We ran r2SCAN+rVV10//rev-vdW-DF2 on the reaction MoO2Br2(g) + 3/2 Si2H6(g) → Mo(s) + SiBr2(g) + 2 SiO(g) + 9/2 H2(g) (remark: this method missed its lab check, putting depositions too far uphill) and found that its electronic reaction energy is 3.84 eV, its reaction free energy with each gas at 1 bar (200 °C) is 0.64 eV, its reaction free energy with each gas at 1 bar (300 °C) is 0.03 eV and its reaction free energy with each gas at 1 bar (400 °C) is -0.58 eV.

We ran rev-vdW-DF2 on the reaction Ru(cymene)(chd)(g) + 7 HCOOH(g) → Ru(s) + 14 CO(g) + 9 CH4(g) (chd: 1,3-cyclohexadiene, cymene: p-cymene) (remark: this method missed its lab check, putting depositions too far uphill) and found that its electronic reaction energy is 8.87 eV, its reaction free energy with each gas at 1 bar (200 °C) is -3.47 eV, its reaction free energy with each gas at 1 bar (300 °C) is -5.74 eV and its reaction free energy with each gas at 1 bar (400 °C) is -7.99 eV.